Computed values

| Crystal | Symmetry | System | Functional | Remark | Result |
|---|---|---|---|---|---|
| amorphous InGaZnO₄ cooled from the melt at 270 K/ps | - | O atom (bonded to 1 In, 1 Ga and 2 Zn; 3.58 Å from the defect) at an O vacancy (charge 0; the missing O was bonded to 1 In, 1 Ga and 2 Zn; nearest metals Ga at 1.7 Å, In at 1.8 Å, Zn at 2.5 Å, Zn at 2.6 Å and Ga at 3.4 Å) | LAK on r2SCAN geometries | such values missed their lab check; a learned potential made the glass | ¹⁷O NMR quadrupolar coupling parameter C_Q -1.56 MHz |
| TaSi2 | P6222 | interstitial Li | DFT-r2SCAN | not checked against measurements | solution energy of Li relative to bulk Li 2.72 eV |
| reaction Al(acac)* → Al* + acac* on Al/Co-terminated CoAl(110) | - | acac: acetylacetonate | r2SCAN+rVV10//rev-vdW-DF2 | this method puts whole depositions too far uphill; the slab's lower magnetic state isn't used | reaction energy with each species adsorbed separately 0.79 eV |
| zincblende GaP | F4̄3m | oxygen interstitial (Oᵢ), uncharged | DFT-PBEsol | rough, as an atom is too loosely held to be harmonic | on-site force constant of O along the softest direction 0.7 eV/Å²; O self-force constant in the principal direction of intermediate stiffness 5.4 eV/Å²; maximum principal value of the onsite force-constant tensor Φii of the oxygen atom 45.0 eV/Å² |